First-principles data

CsRb2Hf3Ge3TaO16(010) slab (Cm) / r2SCAN meta-GGA / surface energy per unit area: 1.2 J/m²
Pd5Au2O8(010) slab (P2_1/c) / r2SCAN meta-GGA / surface energy per unit area: 1.3 J/m²
CuPN2(213) slab (I-42d) / r2SCAN+rVV10 (remark: may be polar) / surface energy per unit area: 1.9 J/m²
BaTeF (P4/nmm), (112) surface / r2SCAN meta-GGA / surface energy per unit area: 0.2 J/m²
MgSiAs2(010) slab (Pna2_1) / r2SCAN meta-GGA / surface energy per unit area: 0.6 J/m²
PtZn4 (Cm), (22-1) surface / r2SCAN meta-GGA / surface energy per unit area: 1.2 J/m²
LiAl2TaN4(230) slab (Pmn2_1) / r2SCAN meta-GGA / surface energy per unit area: 1.8 J/m²
Dy2Ir3Al(20-25) slab (R-3m) / r2SCAN meta-GGA / surface energy per unit area: 1.9 J/m²
Y3Cu3O8(10-1) slab (P2_1) / r2SCAN meta-GGA / surface energy per unit area: 1.0 J/m²
scheelite-type PbWO4 (I41/a), (112) surface / r2SCAN+U / surface energy per unit area: 0.4 J/m²
KNaMg2H2F4 (P4/mmm), (110) surface / r2SCAN+rVV10 / surface energy per unit area: 0.6 J/m²
Si16BC14N(041) slab (Pmm2) / r2SCAN meta-GGA (remark: may be polar) / surface energy per unit area: 3.5 J/m²
CaInSe2(100) slab (Fd-3m) / r2SCAN+rVV10 / surface energy per unit area: 0.3 J/m²
ZrTi2 (C2/m), (001) surface / r2SCAN meta-GGA / surface energy per unit area: 1.8 J/m²
Nb12SnGe3 (R-3c), (10-10) surface / r2SCAN meta-GGA / surface energy per unit area: 2.0 J/m²
Na2ZnSn4Ge(111) slab (Cc) / r2SCAN meta-GGA (remark: may be polar) / surface energy per unit area: 0.6 J/m²
ScRh(BO3)2(10-14) slab (R-3) / r2SCAN meta-GGA / surface energy per unit area: 1.2 J/m²
Zn3SiAs2Se2(114) slab (P-4m2) / r2SCAN meta-GGA / surface energy per unit area: 0.5 J/m²
Na2Ca2N(0001) slab (R-3m) / r2SCAN meta-GGA / surface energy per unit area: 0.3 J/m²
PtSnS4(0001) slab (R-3m) / r2SCAN+rVV10 / surface energy per unit area: 0.1 J/m²
ScMoN2(20-21) slab (P6_3/mmc) / r2SCAN meta-GGA / surface energy per unit area: 1.2 J/m²
KSbS2(101) slab (C2/c) / r2SCAN+rVV10 (remark: perhaps lowered by a distortion) / surface energy per unit area: 0.3 J/m²
Zr5Mo(31-2) slab (C2/m) / r2SCAN meta-GGA / surface energy per unit area: 1.7 J/m²
Rh3Sn2Bi(0001) slab (P-62m), alternative termination / r2SCAN meta-GGA / surface energy per unit area: 0.7 J/m²
MgMnB4 (Cmmm), (021) surface / r2SCAN meta-GGA / surface energy per unit area: 2.2 J/m²
ZnIr2Se4(100) slab (Fd-3m) / r2SCAN+rVV10 / surface energy per unit area: 1.1 J/m²
CsIn2Sb2(001) slab (I4/mmm) / r2SCAN+rVV10 / surface energy per unit area: 0.2 J/m²
ThTc3C(210) slab (Pm-3m) / r2SCAN+rVV10 / surface energy per unit area: 2.4 J/m²
Rb4ZnGa12Sb4P6 (I-43m), (211) surface / r2SCAN meta-GGA (remark: may be polar) / surface energy per unit area: 0.7 J/m²
ScTiRu2(311) slab (Fm-3m) / DFT (PBEsol) / surface energy per unit area: 2.6 J/m²
LiCuAl4(115) slab (P4/mmm) / r2SCAN meta-GGA / surface energy per unit area: 1.0 J/m²
Na2Ge3P3(001) slab (C2/m) / r2SCAN meta-GGA / surface energy per unit area: 0.3 J/m²